Computed values

Crystal & Symmetry & Case & Functional & Remark & Work function Φ [eV] \\
\hline
GaMgZn & P-6m2 & (11-20) facet, 6.5 Å thin film & PBEsol+D3(BJ) & - & 4.20 \\
CuHfMgNi & F-43m & (110) facet, 6.6 Å thin film & DFT (r2SCAN) & - & 3.98 \\
RuTi$_{3}$ & Immm & (100) facet, 9.2 Å thin film & hybrid DFT (HSE06) & - & 3.19 \\
MnNi4Ge & - & (100) film, about 11 Å thick (on the ordered crystal's own axes), with Pd for the outermost Ni & DFT (r2SCAN) & - & 4.49 \\
Al$_{3}$GaLa & I4mm & (100) facet, 6.4 Å thin film & hybrid DFT (HSE06) & - & 4.02 \\
HfNbPdTi & P4mm & (110) facet, 9.2 Å thin film & r²SCAN+D3(BJ)-ATM & - & 4.21 \\
AgFeY$_{3}$ & - & (010)-oriented film, ≈8-Å-thick layer with the outermost Ag substituted by Au, indices in the ordered crystal's lattice basis & optPBE-vdW & - & 3.09 \\
Hf6ZnSn2 & - & (10-10) film, about 13 Å thick (on the ordered crystal's own axes), with Sb for the outermost Sn & hybrid DFT (HSE06) & - & 3.88 \\
MgSc2N & P63/mmc & (10-10) surface, 5.5 Å film & r²SCAN+rVV10 & - & 3.24 \\
FeN2 & Pnnm & (010) surface, 9.1 Å film & DFT (PBEsol) & - & 4.25 \\
BCrW & Pnma & (100) facet, 8.8 Å thin film & DFT (PBEsol) & - & 4.94 \\
FeS$_{2}$Tl & C2/m & (100) facet, 10.1 Å thin film & DFT (r2SCAN) & not the ground state; doubtful & 4.05 \\
Zr2Zn3 & Cmcm & (001) surface, 8.4 Å film & DFT (LDA) & - & 3.50 \\
CaPt$_{2}$ScTi & I-4m2 & (100) facet, 8.7 Å thin film & DFT (r2SCAN) & - & 3.40 \\
AlNi$_{3}$ & Pmmn & (100) facet, 6.1 Å thin film & HSE12s & - & 4.86 \\
BaCa6 & R-3 & (11-20) surface, 8.2 Å film & AM05 & - & 1.45 \\